Computed values

- In3P2Sb (space group P3m1), substitutional tellurium impurity at the antimony site, +2% equibiaxial strain in (0001) ∥ cubic {111}, replacing 1 in every 4: DFT (PBEsol) (remark: doubtful) c 10.54 Å
- t-ZrO2, substitutional nitrogen impurity at the oxygen site, x_N = 25%: DFT (PBE) c 5.213 Å, avg. dopant–NN distance (2 neighbors) 2.172 Å, relative change in volume per atom 2.896 %
- MnAuIn4 intermetallic (space group I422): DFT (PBE) (remark: doubtful) c 5.555 Å
- HgSe (mercury selenide) (space group P3_221), substitutional phosphorus impurity at the selenium site, 1/12 substitution: DFT (PBE) (remark: doubtful) c 9.875 Å